{"compound": "tetragonal BaCu2Sb2", "space_group": "P4/nmm", "system": "(100) slab, 6.9 Å film", "method": "PET-MAD-S 1.6 (machine-learned potential)", "E_surf [J m-2]": 0.63}